monoclinic HfO2 (space group P21/c), Cu on Hf's site, charge -2, spin 1/2, about C1 symmetry, nucleus: O with 1 Cu at 1.93 Å and 2 Hf at 2.01 to 2.08 Å, 1.93 Å from the atom with the most spin / hybrid DFT (HSE06) / ¹⁷O principal hyperfine coupling constant (smallest in magnitude) -34.6 MHz / ¹⁷O A-tensor eigenvalue of intermediate magnitude -35.0 MHz / principal component of A(¹⁷O) with the largest absolute value -69.8 MHz / core spin-polarisation contribution to A$_{iso}$(¹⁷O) 8.83 MHz
rock-salt MgO, Mg vacancy complexed with a H interstitial, charge +1, spin 1, about Cs symmetry, nucleus: O with 5 Mg at 2.12 to 2.23 Å, 2.96 Å from the atom with the most spin / hybrid DFT (HSE06) (remark: HSE06, which gave the structure, may spread the hole too far) / ¹⁷O principal hyperfine coupling constant (smallest in magnitude) 31.6 MHz / ¹⁷O A-tensor eigenvalue of intermediate magnitude 32.8 MHz / principal component of A(¹⁷O) with the largest absolute value -128 MHz / core spin-polarisation contribution to A$_{iso}$(¹⁷O) 45.3 MHz
InGaZnO4 (space group P2/m), Re on Ga's site, Ga and Zn ordered in rows, charge +3, spin 1/2, about Cs symmetry, nucleus: O with 1 Re at 1.79 Å, 1 Ga at 2.07 Å and 1 Zn at 2.22 Å, 1.79 Å from the atom with the most spin, mean of 2 alike / hybrid DFT (HSE06) / ¹⁷O principal hyperfine coupling constant (smallest in magnitude) 3.18 MHz / ¹⁷O A-tensor eigenvalue of intermediate magnitude 5.26 MHz / principal component of A(¹⁷O) with the largest absolute value -14.3 MHz / core spin-polarisation contribution to A$_{iso}$(¹⁷O) 1.96 MHz
α-quartz SiO2 (space group P3221), Zn on Si's site, charge -1, spin 1/2, about C2 symmetry, nucleus: O with 2 Si at 1.61 to 1.62 Å, 2.69 Å from the atom with the most spin, mean of 2 alike / hybrid DFT (HSE06) / ¹⁷O principal hyperfine coupling constant (smallest in magnitude) 0.81 MHz / ¹⁷O A-tensor eigenvalue of intermediate magnitude 0.86 MHz / principal component of A(¹⁷O) with the largest absolute value -3.05 MHz / core spin-polarisation contribution to A$_{iso}$(¹⁷O) 0.94 MHz
HfSiO4 (space group I41/amd), Si on Hf's site, charge +1, spin 1/2, about C1 symmetry, nucleus: O with 2 Si at 1.69 to 1.79 Å and 1 Hf at 2.52 Å, 2.64 Å from the atom with the most spin / hybrid DFT (HSE06) (remark: a lower, rearranged state exists) / ¹⁷O principal hyperfine coupling constant (smallest in magnitude) -3.98 MHz / ¹⁷O A-tensor eigenvalue of intermediate magnitude -4.08 MHz / principal component of A(¹⁷O) with the largest absolute value -17.9 MHz / core spin-polarisation contribution to A$_{iso}$(¹⁷O) 3.54 MHz
rutile (TiO$_2$), Fe substitutional on Ti, charge -2, spin 2, about D2h symmetry, nucleus: O with 2 Ti at 1.88 Å and 1 Fe at 2.04 Å, 2.04 Å from the atom with the most spin, mean of 2 alike / hybrid DFT (HSE06) / ¹⁷O principal hyperfine coupling constant (smallest in magnitude) -9.47 MHz / ¹⁷O A-tensor eigenvalue of intermediate magnitude -9.47 MHz / principal component of A(¹⁷O) with the largest absolute value -12.3 MHz / core spin-polarisation contribution to A$_{iso}$(¹⁷O) 0.46 MHz
bixbyite In$_2$O$_3$, Mg substitutional on In, charge +1, spin 1, on the In site with 6 O at a mean 2.19 Å, about C1 symmetry, nucleus: O with 1 Mg at 2.20 Å and 2 In at 2.20 to 2.30 Å, with the most spin / hybrid DFT (HSE06) (remark: a lower, rearranged state exists) / ¹⁷O principal hyperfine coupling constant (smallest in magnitude) 38.1 MHz / ¹⁷O A-tensor eigenvalue of intermediate magnitude 38.8 MHz / principal component of A(¹⁷O) with the largest absolute value -139 MHz / core spin-polarisation contribution to A$_{iso}$(¹⁷O) 51.0 MHz
monoclinic ordered Hf$_{0.5}$Zr$_{0.5}$O$_2$ (space group No. 7), Zr vacancy, polar orthorhombic phase, Hf and Zr in alternate (001) planes, charge -3, spin 1/2, about C1 symmetry, nucleus: O with 2 Hf at 2.16 to 2.28 Å, 2 Zr at 2.17 to 2.28 Å and 1 O at 2.20 Å, 2.2 Å from the atom with the most spin / hybrid DFT (HSE06) (remark: this charge is never the stable one) / ¹⁷O principal hyperfine coupling constant (smallest in magnitude) -24.1 MHz / ¹⁷O A-tensor eigenvalue of intermediate magnitude -24.2 MHz / principal component of A(¹⁷O) with the largest absolute value -111 MHz / core spin-polarisation contribution to A$_{iso}$(¹⁷O) 24.3 MHz
wurtzite ZnO (space group P63mc), P on O's site, charge 0, spin 1/2, about C1 symmetry, nucleus: O with 4 Zn at 1.97 to 1.98 Å, 3.22 Å from the atom with the most spin / hybrid DFT (HSE06) / ¹⁷O principal hyperfine coupling constant (smallest in magnitude) -15.2 MHz / ¹⁷O A-tensor eigenvalue of intermediate magnitude -15.3 MHz / principal component of A(¹⁷O) with the largest absolute value -44.6 MHz / core spin-polarisation contribution to A$_{iso}$(¹⁷O) 8.22 MHz
cubic Y2O3 (space group Ia-3), F on O's site, charge 0, spin 1/2, about C1 symmetry, nucleus: O with 4 Y at 2.22 to 2.29 Å, 2.22 Å from the atom with the most spin / hybrid DFT (HSE06) (remark: this charge is never the stable one) / ¹⁷O principal hyperfine coupling constant (smallest in magnitude) -9.68 MHz / ¹⁷O A-tensor eigenvalue of intermediate magnitude -10.1 MHz / principal component of A(¹⁷O) with the largest absolute value -18.5 MHz / core spin-polarisation contribution to A$_{iso}$(¹⁷O) 1.53 MHz
alpha-Al$_2$O$_3$, F substitutional on O complexed with an Al vacancy, charge 0, spin 1, about C1 symmetry, nucleus: O with 4 Al at 1.86 to 2.07 Å, 2.29 Å from the atom with the most spin / hybrid DFT (HSE06) / ¹⁷O principal hyperfine coupling constant (smallest in magnitude) -4.80 MHz / ¹⁷O A-tensor eigenvalue of intermediate magnitude -4.91 MHz / principal component of A(¹⁷O) with the largest absolute value -41.8 MHz / core spin-polarisation contribution to A$_{iso}$(¹⁷O) 10.1 MHz
antiferrodistortive SrTiO$_3$, Sr vacancy, charge -1, spin 1/2, about C1 symmetry, nucleus: O with 2 Ti at 1.86 to 1.98 Å and 3 Sr at 2.68 to 2.83 Å, 2.79 Å from the atom with the most spin, mean of 2 alike / hybrid DFT (HSE06) (remark: this charge is never the stable one; some of the distortion may be the host's own) / ¹⁷O principal hyperfine coupling constant (smallest in magnitude) 0.32 MHz / ¹⁷O A-tensor eigenvalue of intermediate magnitude 0.45 MHz / principal component of A(¹⁷O) with the largest absolute value -11.3 MHz / core spin-polarisation contribution to A$_{iso}$(¹⁷O) 3.17 MHz